Calculated properties

| crystal | symmetry | system | method | result |
|---|---|---|---|---|
| CuInTe$_2$ (copper indium telluride) | Pmn2$_1$ | (100) surface, t$_{film}$ = 4.4 Å | HSE06 hybrid DFT | valence band maximum below the vacuum level 5.3 eV |
| PtAu3In2 | C2/m | (100) surface, 12.7 Å film | DFT (PBEsol) | workfunction 4.6 eV |
| Ni$_2$PtCo | P4/mmm | - | r2SCAN meta-GGA | D(E) averaged from about 0.4 eV below to about 0.4 eV above E$_F$ 0.885 states/eV per atom; near-E$_F$ spin polarization -70.47 %; highest spin moment of any atom 2.106 μ_B |
| MgCd5S4Te2 | P3m1 | Br substituting for Te (next to 4 Cd), 1 in 8 | HSE06 hybrid DFT | substitution energy 0.2 eV |
| TaZr$_2$Ge$_2$ | P4/mbm | - | PET-OMAD-S (machine-learned potential) | single-crystal elastic constant C44 92.22 GPa; ν (Hill average) 0.272; longitudinal sound speed in the polycrystalline material 5.048 km/s; isotropic aggregate V$_S$ 2.826 km/s; elastic Debye temperature θ$_D$ 358.1 K |
| TaZr$_2$Te$_6$ | C2/m | sheet, 1-layer slab | rev-vdW-DF2 | D(E) averaged from about 0.2 eV below to about 0.2 eV above E$_F$ 0.507 states/eV per atom |
| TaNbMoRh | F-43m | Au substituting for Rh, 1 in 8 | PET-OMat-S (machine-learned potential) | substitution energy 1.2 eV |
| Ga$_5$CoIr$_6$ | Immm | (001) surface, t$_{film}$ = 19.1 Å | DFT (PBEsol) | net magnetic moment μ 0.2 μB per atom |